According to transition-state theory on r2SCAN+rVV10, the reaction [C2H3O2]* + MoCl5 → Cl* + [C2H3O2]MoCl4 at a full inhibitor layer of acetic acid (bound by AcOH + OH* → C2H3O2* + H2O; 3.4 per nm²) on OH-terminated amorphous SiO2 (4.1 OH nm⁻²) (1.45 nm² cell, gas at 10 Pa) (remark: not checked against measurements; one patch of a glass that a learned potential made; the slab has a lower form; with estimated vibrations) has an Arrhenius-form activation energy for release of the gaseous product from the surface at 400 °C of 0.76 eV, a log10 of the prefactor of desorption of the gaseous product in s⁻¹ at 400 °C of 18.5 and a log10(k_des/s⁻¹) of the gaseous product at 400 °C of 12.8.
At the transition-state theory on ωB97M-V//r2SCAN+rVV10 level, the reaction O-H* + HfCp2Me2 → O-Hf(C5H5)2Me* + CH4 (HfCp2Me2 = bis(cyclopentadienyl)dimethylhafnium) on amorphous HfO2 with 6.7 OH per nm² (1.19 nm² cell, gas at 10 Pa) (remark: not checked against measurements; one patch of a glass that a learned potential made) shows an Arrhenius-form activation energy for release of the gaseous product from the surface at 250 °C of 0.23 eV and a log10(k_des/s⁻¹) of the gaseous product at 250 °C of 10.7.